- a-InGaZnO4 at a low density of 5.53 g/cm³, In atom (bonded to 5 O at 2.04 to 2.30 Å), pristine, quenched model 5: r2SCAN with semicore states (remark: such values missed their lab check, which had only other elements; a learned potential made the glass) ¹¹⁵In quadrupolar coupling constant C_Q 181 MHz
- amorphous InZnO_x (In/Zn = 1/2), In atom (bonded to 5 O; to 6 O without the defect; 2.33 Å from the defect) at an O vacancy (charge 0; the missing O was bonded to 3 In and 1 Zn; nearest metals In at 1.2 Å, Zn at 2.1 Å, In at 2.3 Å, In at 3.1 Å and In at 3.2 Å): HSE06 on r2SCAN geometries (remark: such values missed their lab check, which had only other elements; a learned potential made the glass; the structure isn't a minimum in HSE06) ¹¹⁵In quadrupolar coupling constant C_Q -246 MHz
- amorphous phase of In-Ga-Zn-O with 5:1:3 cation stoichiometry, In atom (bonded to 5 O and 1 H; to 5 O without the defect; 2.05 Å from the defect) at interstitial H (charge -1; as H on metal; nearest metals In at 2.0 Å, In at 2.1 Å, In at 2.3 Å, Zn at 2.8 Å and Ga at 3.4 Å): HSE06 on r2SCAN geometries (remark: such values missed their lab check, which had only other elements; a learned potential made the glass; usually not the lowest form at this charge) ¹¹⁵In quadrupolar coupling constant C_Q -133 MHz
- amorphous InGaO_x (In/Ga = 3/1), In atom (bonded to 5 O and 1 H; to 5 O without the defect; 2.18 Å from the defect) at interstitial H (charge -1; as H on metal; nearest metals In at 1.8 Å, In at 2.2 Å, In at 2.5 Å, In at 3.0 Å and In at 3.1 Å): r2SCAN (remark: such values missed their lab check, which had only other elements; a learned potential made the glass; usually not the lowest form at this charge) ¹¹⁵In quadrupolar coupling constant C_Q 355 MHz, electric field gradient asymmetry parameter 0.18
- amorphous phase of In-Ga-Zn-O with 5:1:6 cation stoichiometry, In atom (bonded to 5 O at 2.08 to 2.17 Å), pristine, quenched model 4: r2SCAN with semicore states (remark: such values missed their lab check, which had only other elements; a learned potential made the glass) ¹¹⁵In quadrupolar coupling constant C_Q 133 MHz
- amorphous phase of In-Ga-Zn-O with 4:2:3 cation stoichiometry, In atom (bonded to 5 O; 2.57 Å from the defect) at interstitial H (charge +1; as a hydroxyl; nearest metals In at 2.6 Å, In at 2.7 Å, Zn at 2.9 Å, In at 3.2 Å and In at 3.3 Å): LAK on r2SCAN geometries (remark: such values missed their lab check, which had only other elements; a learned potential made the glass) ¹¹⁵In quadrupolar coupling constant C_Q 91 MHz
- amorphous phase of In-Ga-Zn-O with 2:1:1 cation stoichiometry, In atom (bonded to 6 O; 3.03 Å from the defect) at interstitial H (charge -1; as a hydroxyl; nearest metals Zn at 2.4 Å, Ga at 2.9 Å, In at 2.9 Å, In at 2.9 Å and In at 3.0 Å): r2SCAN (remark: such values missed their lab check, which had only other elements; a learned potential made the glass; it may ionize in a larger cell; metals trap two of the electrons, and in HSE06 such forms are almost never as stable as charge +1) ¹¹⁵In quadrupolar coupling constant C_Q 199 MHz, electric field gradient asymmetry parameter 0.02
- amorphous In-Zn oxide (In:Zn = 1:1), In atom (bonded to 6 O at 2.13 to 2.50 Å), defect-free, quenched sample 1: r2SCAN with semicore states (remark: such values missed their lab check, which had only other elements; a learned potential made the glass) ¹¹⁵In quadrupolar coupling constant C_Q -134 MHz
- amorphous In-Ga-Zn oxide (In:Ga:Zn = 4:1:1), In atom (bonded to 4 O; to 5 O without the defect; 2.49 Å from the defect) at an O vacancy (charge +2; the missing O was bonded to 3 In and 1 Ga; nearest metals Ga at 1.6 Å, In at 2.1 Å, In at 2.5 Å, In at 2.8 Å and In at 3.3 Å): HSE06 on r2SCAN geometries (remark: such values missed their lab check, which had only other elements; a learned potential made the glass) ¹¹⁵In quadrupolar coupling constant C_Q 381 MHz
- amorphous phase of In-Ga-Zn-O with 2:1:2 cation stoichiometry, In atom (bonded to 6 O at 2.10 to 2.29 Å), pristine, quenched model 4: r2SCAN with semicore states (remark: such values missed their lab check, which had only other elements; a learned potential made the glass) ¹¹⁵In quadrupolar coupling constant C_Q -127 MHz
- amorphous phase of In-Ga-Zn-O with 3:1:1 cation stoichiometry, In atom (neighbours O at 2.08, 2.11, 2.21, 2.22 and 2.32 Å; nearest metal Zn at 3.19 Å; 2.2 Å from the defect) at an O vacancy (charge +2; the missing O was bonded to 3 In; nearest metals In at 2.2 Å, In at 2.2 Å, In at 2.7 Å, In at 3.4 Å and In at 3.6 Å): LAK on r2SCAN geometries (remark: such values missed their lab check, which had only other elements; a learned potential made the glass; includes a lasting rearrangement of the glass) ¹¹⁵In quadrupolar coupling constant C_Q -183 MHz, electric field gradient asymmetry parameter 0.47
- amorphous InGaO_x (In/Ga = 1/1), In atom (bonded to 6 O at 2.03 to 2.41 Å), pristine, quenched model 4: r2SCAN (remark: such values missed their lab check, which had only other elements; a learned potential made the glass) ¹¹⁵In quadrupolar coupling constant C_Q -394 MHz, electric field gradient asymmetry parameter 0.56
- amorphous phase of In-Ga-Zn-O with 3:1:2 cation stoichiometry, In atom (bonded to 5 O; 3.84 Å from the defect) at interstitial H (charge -1; as H on metal; nearest metals Zn at 1.7 Å, In at 2.0 Å, Ga at 2.9 Å, Zn at 2.9 Å and Zn at 3.2 Å): HSE06 on r2SCAN geometries (remark: such values missed their lab check, which had only other elements; a learned potential made the glass; usually not the lowest form at this charge) ¹¹⁵In quadrupolar coupling constant C_Q -222 MHz
- amorphous In2O3, In atom (bonded to 5 O at 2.06 to 2.23 Å), defect-free, quenched sample 1: r2SCAN (remark: such values missed their lab check, which had only other elements; a learned potential made the glass) ¹¹⁵In quadrupolar coupling constant C_Q 198 MHz, electric field gradient asymmetry parameter 0.71
- amorphous InZnO_x (In/Zn = 5/1), In atom (bonded to 6 O; 3.63 Å from the defect) at an O vacancy (charge +2; the missing O was bonded to 3 In and 1 Zn; nearest metals Zn at 2.5 Å, In at 2.6 Å, In at 2.7 Å, In at 2.7 Å and In at 3.0 Å): r2SCAN (remark: such values missed their lab check, which had only other elements; a learned potential made the glass; the sign means little, as η is near 1) ¹¹⁵In quadrupolar coupling constant C_Q -220 MHz, electric field gradient asymmetry parameter 0.99
- amorphous InGaO_x (In/Ga = 2/1), In atom (bonded to 4 O; 3.40 Å from the defect) at an O vacancy holding two H (charge 0; as two H on metals; the missing O was bonded to 3 In and 1 Ga; nearest metals Ga at 1.9 Å, In at 2.2 Å, In at 2.3 Å, In at 2.5 Å and In at 3.4 Å): HSE06 on r2SCAN geometries (remark: such values missed their lab check, which had only other elements; a learned potential made the glass) ¹¹⁵In quadrupolar coupling constant C_Q 121 MHz
- amorphous phase of In-Ga-Zn-O with 10:1:1 cation stoichiometry, In atom (bonded to 5 O; 3.61 Å from the defect) at an O vacancy (charge 0; the missing O was bonded to 3 In; nearest metals In at 1.3 Å, In at 1.9 Å, In at 2.5 Å, In at 3.6 Å and In at 3.6 Å): LAK on r2SCAN geometries (remark: such values missed their lab check, which had only other elements; a learned potential made the glass; includes a lasting rearrangement of the glass) ¹¹⁵In quadrupolar coupling constant C_Q -240 MHz
- amorphous In-Ga-Zn oxide (In:Ga:Zn = 1:1:4), In atom (bonded to 5 O at 2.06 to 2.38 Å), defect-free, quenched sample 1: r2SCAN (remark: such values missed their lab check, which had only other elements; a learned potential made the glass) ¹¹⁵In quadrupolar coupling constant C_Q 156 MHz, electric field gradient asymmetry parameter 0.27